At the harmonic transition-state theory on optB88-vdW//rev-vdW-DF2 level, Ta(CH3O)4(NH3)* → Ta(CH3O)3(NH3)* + CH3O* on the N-terminated ε-TaN(10-11) surface (remark: the same calculation in rev-vdW-DF2 missed its lab check on barriers; the barrier may be too low, as DFT didn't follow the whole path) shows a log10 of the forward rate constant in s⁻¹ (200 °C) of 9.7, a log10 of the forward rate constant in s⁻¹ (300 °C) of 10.4, a log10 of the forward rate constant in s⁻¹ (400 °C) of 10.8 and a log10 of the backward rate constant in s⁻¹ (300 °C, per site at unit coverages) of 5.1. At the DD-r²SCAN level, Cd on Ga's site next to Fe on Ga's site in wurtzite GaN [P63mc] (in its lowest form at each charge) (remark: the spin is unsure; not checked against measurements) shows a relaxation volume (charge +1, Fermi level at the valence band top) of 8.9 Å³, a relaxation volume (charge +1, Fermi level at the conduction band bottom) of 14.9 Å³, a slope of the formation energy with tensile biaxial strain in the (001) plane (charge +1, Fermi level at the valence band top) of -211 meV/%, a slope of the formation energy with tensile strain under uniaxial stress along [100] (charge +1, Fermi level at the valence band top, minimum over orientations) of -88 meV/% and a slope of the formation energy with tensile strain under uniaxial stress along [100] (charge +1, Fermi level at the valence band top, maximum over orientations) of -62 meV/%.